Computed values

Bi2Sb2Te3 (11-20) [R-3m, No. 166], slab thickness = 4.4 Å; LDA (remark: doubtful: it includes the strain energy of another functional's geometry); surface energy per unit area: 0.38 J/m2
Ti2W2C3 [C2/m, No. 12]; LDA (remark: doubtful: it includes the strain energy of another functional's geometry); formation energy: -0.60 eV atom⁻¹
NiCu3 [P-6m2], (11-20) surface, 6.2 Å film; HSE06 (remark: doubtful: the cells may be in different spin or electronic states, so their differences needn't come from the stated change); density of states within about 0.2 eV of the Fermi energy: 0.224 states/eV per atom; spin polarisation near the Fermi level: 9.09 %; highest spin moment of any atom: 1.046 μB
Cd5ZnS6 [Pm, No. 6], Cd_{i}^{0}, supercell of 24 atoms; vdW-DF3-opt2; computed largest energy gap near the Fermi level: 0.257 eV; computed energy gap between occupied and unoccupied states: 0.000 eV
CaIn3 [P63/mmc], Hf substituting for Ca, 1 in 6; PBEsol; density of states within about 0.4 eV of the Fermi energy: 0.476 states/eV per atom
Al4NP3 [Cm], Ge substituting for Al (site 3 of 4), 1 in 16; HSE06; ΔE_sub: 2.47 eV
Pd8Cu2In (100) [C2/m, No. 12], slab thickness = 19.8 Å; PBEsol; surface energy per unit area: 1.91 J/m2
TlInF3 (110) [C2/m, No. 12], slab thickness = 12.5 Å; HSE06; EA: 2.93 eV
CeMo6S8 [R-3, No. 148], Cr_{Mo}, site fraction 1/12; LDA; ΔE_sub: 0.28 eV
CaGa3Al [I4mm], (100) surface, 13.0 Å film; PBEsol; surface energy per unit area: 0.76 J/m2
Sr3As2 [P-3m1, No. 164]; PET-OMat-S (machine-learned potential) (remark: doubtful: it relaxed to a cell whose proportions differ from the given one's by over 8%); modulus of rigidity (Hill average): 13.01 GPa; modulus of elasticity (Hill average): 33.69 GPa; second-order elastic constant C11: 59.13 GPa; second-order elastic constant C12: 26.84 GPa; second-order elastic constant C13: 26.32 GPa; second-order elastic constant C33: 22.52 GPa
NiVO4 (001) [C2/m, No. 12], slab thickness = 12.0 Å; HISS; net magnetization: 0.17 μB/atom